First-principles data

ZrICl [No. 12], two-dimensional (2D) nanosheet, 2-layer-thick film by LDA -> VBM depth below vacuum 4.1 eV
Al3IrHf2 [No. 194], (10-10) face, 4.5 Å thick film by N12 -> density of states within about 0.2 eV of the Fermi energy 1.143 states/eV per atom
TlK2Br3 [No. 71], (001) face, 20.9 Å thick film by HSE06 -> calculated energy band gap 4.3 eV
Pd2Ca6Ge [No. 189], (10-10) face, 6.7 Å thick film by r2SCAN+SOC -> E_vac − EF 2.6 eV
GaMg2Y3 [No. 12] by BLYP -> density of states within about 0.4 eV of the Fermi energy 0.884 states/eV per atom
Sn4Co [No. 68], (110) face, 10.9 Å thick film by r2SCAN (remark: doubtful) -> E_vac − EF 4.3 eV
SnIn2AgAu2 [No. 115], Ni replacing Au, site fraction 1/8 by r2SCAN+rVV10 -> density of states within about 0.4 eV of the Fermi energy 0.362 states/eV per atom
Mg3ZrIr4 [P4/mmm], neutral Zr vacancy, 32-atom cell, from the pure elements by r2SCAN+SOC (remark: doubtful: it includes the strain energy of another functional's geometry) -> ΔEf 6.4 eV
In2Ga4As5Sb [C2], neutral Ga vacancy (next to 3 As and 1 Sb), 24-atom cell by r2SCAN -> avg. 1NN radial relaxation around the defect (+ outward, − inward) -0.501 angstrom, largest atomic shift in the host crystal 2.124 angstrom
NaGeP [No. 186], (11-20) face, 10.9 Å thick film by HSE06 -> calculated energy band gap 1.0 eV
TaZrC2 [No. 59], (010) face, 6.8 Å thick film by BLYP -> density of states within about 0.2 eV of the Fermi energy 0.297 states/eV per atom
Bi3SbGa2Te9 [No. 8], two-dimensional (2D) nanosheet, 2-layer-thick film by rVV10 -> calculated energy band gap 0.2 eV
Ag3PTe4 [No. 31], (100) face, 4.3 Å thick film by PBEsol -> electron affinity χ 4.3 eV
Ta3Zr2Ge4 [No. 14], (010) face, 10.4 Å thick film by r2SCAN -> surface energy 2.2 J/m²
Ir5Nb4 [No. 139] by PBEsol -> density of states within about 0.4 eV of the Fermi energy 0.720 states/eV per atom
HfZr2Fe6Al3 [Immm] by MACE-MPA-0 (machine-learned potential) -> bulk elastic modulus 142 GPa